First-principles data

PtAu₄Ag (Cmc2₁, #36)
functional: PET-OMAD-S (machine-learned potential)
shear modulus (Hill average): 33.34 GPa
Young's modulus (Hill average): 93.86 GPa
Poisson's ratio (Hill average): 0.408
longitudinal speed of sound in a polycrystal: 3.418 km/s
transverse speed of sound in a polycrystal: 1.350 km/s
elastic Debye temperature: 178.9 K

Ba3ZnNi2O6 (C2)
functional: DFT (r2SCAN)
shear modulus (Hill average): 34.70 GPa
Young's modulus (Hill average): 92.55 GPa
largest spin moment on one atom: 1.545 μB
energy of mixing from BaZnO2 and BaNiO2 in the P3121 structure: 6.597 meV/atom
Poisson's ratio (Hill average): 0.333
longitudinal speed of sound in a polycrystal: 4.907 km/s

WCoGe₂Si₂ (P4/mmm, #123)
functional: PET-OMat-S (machine-learned potential)
shear modulus (Hill average): 72.02 GPa
Young's modulus (Hill average): 188.2 GPa
elastic constant C11: 242.7 GPa
elastic constant C12: 131.0 GPa
elastic constant C13: 105.9 GPa
elastic constant C33: 288.0 GPa

ordered Ta₀.₇₅Nb₀.₂₅W (Pmmm, #47)
functional: PET-MAD-S 1.6 (machine-learned potential)
shear modulus (Hill average): 58.34 GPa
Young's modulus (Hill average): 157.8 GPa
Poisson's ratio (Hill average): 0.352

Sb₂OSSe (C2/m, #12)
functional: rVV10
shear modulus (Hill average): 16.32 GPa
Young's modulus (Hill average): 41.27 GPa
Poisson's ratio (Hill average): 0.264

Ti₃MoN₂ (C2/m, #12)
functional: PET-MAD-S 1.6 (machine-learned potential)
shear modulus (Hill average): 97.72 GPa
Young's modulus (Hill average): 253.6 GPa
Poisson's ratio (Hill average): 0.298
longitudinal speed of sound in a polycrystal: 7.503 km/s
transverse speed of sound in a polycrystal: 4.026 km/s
elastic Debye temperature: 580.1 K

Y₆Ir₃Co₂NiZn₃ (Imm2, #44)
functional: PET-OMat-S (machine-learned potential)
shear modulus (Hill average): 33.27 GPa
Young's modulus (Hill average): 89.89 GPa
highest zone-centre vibration of the computed cell: 199.1 cm⁻¹
energy of mixing from Y2IrCoZn and Y2IrNiZn in the Imm2 structure: -0.926 meV/atom
Poisson's ratio (Hill average): 0.351
longitudinal speed of sound in a polycrystal: 4.140 km/s

ordered MoS₁.₂Se₀.₈ (Cm, #8)
functional: rVV10
shear modulus (Hill average): 32.62 GPa
Young's modulus (Hill average): 81.30 GPa
Poisson's ratio (Hill average): 0.246